crystal & case & theory & remark & result \\
\hline
F interstitial in low-density amorphous InGaZnO$_{4}$ (5.53 g/cm³) & fluoride site in the -1 state, F–cation distances 2.01 Å (Ga) and 2.26 Å (In), E$_{F}$ at the CB edge, ref. ½F$_{2}$ & HSE06 (relaxed in HSE06) & a learned potential made the glass; not checked against measurements; one site in one model & ΔE$_{f}$ (charge -1) -3.34 eV \\
CH$_{3}$O* on Mo(111) & - & rev-vdW-DF2 & this method missed its lab check & formation energy relative to CH$_{4}$(g), H$_{2}$O(g) and H$_{2}$(g) -0.29 eV \\
CH$_{2}$C(O)CHC(CH$_{2}$)O* on Ru(10$\bar{1}$5) & - & RPBE//rev-vdW-DF2 & the same calculation in rev-vdW-DF2 missed its lab check & formation energy relative to CH$_{4}$(g), H$_{2}$O(g) and H$_{2}$(g) 5.92 eV \\